Calculated properties

crystal & system & functional & remark & tensile (+) or compressive (−) surface stress along the cell's 5.18 Å axis [N/m] & surface stress component perpendicular to the 5.18 Å axis (positive in tension) [N/m] & magnitude of the surface stress fxy (x along the 5.18 Å cell edge) [N/m] \\
\hline
vacuum-separated ZrO₂ (100) slab containing 6 cation planes and constructed from the nonpolar orthorhombic structure (space group Pbcn) & top and bottom surfaces each with 1 O swapped for as many NH per 29 Å², Miller indices of the 5.0 × 5.6 × 5.2 Å cell & r²SCAN+rVV10 & not checked against measurements; the Pbcn crystal isn't quite a minimum; it may have no barrier to the lower form; only metastable & 1.23 & 7.15 & 0.98 \\